Simulation summary

[LDA] zinc blende cadmium sulfide (remark: doubtful): static dielectric constant = 9.7; vs observed: CdS (P63mc): static permittivity = 9.5 (single crystal, surface-wave substrate)
[AM05] NaLi2BrI2 (space group I4/mmm), at 2 GPa: static dielectric constant = 11.2
[r2SCAN] MgGa2TeSe3 (space group P1): static dielectric constant = 9.2
[r2SCAN] monoclinic gallium(III) sulfide, +2.4% biaxial strain in the (001) plane: static dielectric constant = 9.3; vs observed: unstrained Ga2S3 (γ, F-43m): static permittivity = 7.5 (298 K, infrared reflectivity)
[r2SCAN] Na2InYIBr5 (space group P1), on the lattice of Na2InSbIBr5: static dielectric constant = 9.7
[PBEsol] SrTe (space group P63/mmc), at 1.5 GPa: static dielectric constant = 11.3
[PBEsol] zinc hexafluorotitanate (space group Fm-3m), +3% biaxial strain in the (001) plane, other dimensions held: static dielectric constant = 13.1
[r2SCAN] SrCdO2 (space group Pnma) (remark: doubtful): static dielectric constant = 14.8